Simulation summary

Zr3WC4 [R-3m, #166]; vdW-DF2; DOS within ~0.4 eV of EF: 0.255 states/eV per atom
LaGd3Cd12 [P-6m2, #187]; PBEsol; mean atomic volume: 23.4 Å^3/atom
K2Ag2ZrTe4 [C222, #21], point defect Nb(Zr), 1 in 4; HSE06; computed E_LUMO − E_HOMO: 1.012 eV; total spin magnetic moment of the cell: 1 μB; largest single-site spin moment (m_max): 0.751 μB
alpha-magnesium sesquicarbide(1 0 0) surface, 10.5 Å film; HSE12s; electron affinity: 3.15 eV
Mg2SiO4 (magnesium orthosilicate) [P-3m1, #164], point defect Zn(Mg) (site 2 of 2), 1 in 12; HSE06; computed width of the largest electronic gap close to EF: 6.180 eV; computed E_LUMO − E_HOMO: 6.180 eV; vs measured: undoped Mg2SiO4 (forsterite, Pnma): band gap 8.7 eV (300 K, normal-incidence specular reflectance)
LaBrI2 [P2_1/m, #11]; r²SCAN+D4; computed minimum direct energy gap: 2.720 eV
VZn3Ga3 [R-3m, #166]; PBEsol; C33: 187.1 GPa; C44: 53.22 GPa; ν_VRH: 0.246; polycrystalline longitudinal sound velocity: 5.213 km s⁻¹; aggregate shear-wave velocity VS: 3.025 km s⁻¹; Debye temperature (elastic): 402.2 K
MgZrSe2(11-20) surface [P6_3/mmc, #194], 9.3 Å film; r2SCAN; surface energy: 1.11 J/m²
ordered LiTiPtAl0.75Ga0.25 [I4mm, #107]; r2SCAN (remark: doubtful: the cell and its end members may not have kept one structure); mixing energy relative to LiTiPtGa and LiTiPtAl in the P4/nmm structure: 1.033 meV/atom
ordered InP0.25As0.25Sb0.5 [Amm2, #38]; r²SCANh; mean atomic volume: 30.6 Å^3/atom
Co2NiCu [I-4m2], (100) surface, 3.5 Å film; r2SCAN; computed band gap: 0.00 eV
ordered Ta0.5Nb0.5W [Fm-3m, #225], point defect Vac(Ta)^0, 32-atom cell, from the pure elements; HSE06 (remark: doubtful: it includes the strain energy of another functional's geometry); defect formation enthalpy ΔHf: 5.49 eV
Ti6PtSn [Pm-3], Au substituting for Pt, 1 in 4; PBEsol+DMFT; largest screened d-shell local moment in the paramagnetic phase: 0.189 μB; max. d-shell μ_inst: 1.668 μB
VNi5(1 0 0) surface [Cmmm, #65], 3.5 Å film; r²SCAN+rVV10; E_vac − EF: 4.96 eV
Hf2Ge [I4/mcm, #140], point defect La(Hf), 1 in 16; HSE06; substitution energy E_sub: 1.88 eV
FeNb2S6 [C2/m, #12], freestanding sheet, 1 layer; r²SCAN+rVV10; net magnetic moment μ: 0.28 μB/atom
FeF2 (ferrous fluoride) [C2/m, #12], (1 1 0) slab, 9.2 Å film; HSE06 (remark: not the ground state; doubtful: it includes the strain energy of another functional's geometry); surface energy: 0.55 J/m²
ScFeRuCP [Cmc21]; r2SCAN; D_calc: 6.412 g cm⁻³; mean nearest-neighbour distance: 2.011 angstrom; cell length a: 3.554 angstrom; b-axis length: 10.68 angstrom; unit-cell edge length c: 6.679 angstrom; average distance from Fe to the nearest atom: 1.729 angstrom
AlGe2Sb [I-42d, #122]; r2SCAN; me*: 0.15 m₀
Co3Pt4Ni2 [C2/m, #12]; r2SCAN; mean atomic volume: 13.0 Å^3/atom
In5AlAs2Sb4 [Pm, #6], point defect In(Sb)^0 (site 1 of 4), 24-atom cell, from the pure elements; PBEsol (remark: doubtful); defect formation enthalpy ΔHf: 1.37 eV
Pt3Cu2 [R-3m], (0001) surface, 10.8 Å film; MEAM (force field); surface energy: 1.23 J/m²
CsCl-type ruthenium monosilicide, point defect Ir(Ru), 1 in 16; LDA; DOS within ~0.4 eV of EF: 0.207 states/eV per atom
Pt4Ni3 [R3], neutral Ni-on-Pt antisite (site 1 of 2), 28-atom cell; PBEsol; average outward relaxation of the first-neighbor shell around the defect: -0.038 angstrom; maximum atomic displacement in the host lattice: 0.059 angstrom